Simulation summary

VFe₃ (Pm3̄n) by PBEsol+SOC (remark: doubtful) -> net magnetic moment 1.30 μB per atom
Ni₃Au₂AgPb₂ (Amm2) by PBEsol -> volume 17.5 Å³ per atom
YSH (P6̄m2) by PBEsol -> density 4.636 g/cm³, mean distance to the nearest neighbour 2.365 Å, lattice constant a 3.702 Å, lattice constant c 3.680 Å, mean distance from the Y site to its 3 nearest neighbours 2.138 Å
YAsSb (P4/nmm) by PBEsol -> density of states within about 0.4 eV of the Fermi level 0.606 states/eV per atom